{"formula": "Al2O3 (amorphous, bare surface)", "case": "surface Al atom (bonded to 5 O; 2.5 Å below the adsorbate-free surface's top heavy atom) beside reacted ZnEt2 (split into C2H5Zn (on O) and C2H5 (on Al)), surface coverage 0.90 nm⁻²", "xc": "PBEsol ΔSCF on r2SCAN+rVV10 geometries", "remark": "its lab check passed, but had no case like this; one small patch, and a learned potential made the glass; other products may be lower", "Al 2p3/2 relative binding energy (substrate line set to zero) [eV]": 0.48}
{"formula": "AlN(0001) with 3/4 ML of F (1 ML = one per top-layer Al atom)", "case": "surface Al atom (bonded to F and 3 N; 1.7 Å below the adsorbate-free surface's top heavy atom; one of 2 alike) beside intact adsorbed MoO2Cl2, surface coverage 1.00 nm⁻²", "xc": "HSE06 ΔSCF on r2SCAN+rVV10 geometries", "remark": "its lab check passed, but had no case like this; the slab has an unscreened polarization field; the slab's own field lowers the top's lines by roughly 0.55 eV against the substrate's; a bond of the surface opens", "Al 2p3/2 relative binding energy (substrate line set to zero) [eV]": -0.52}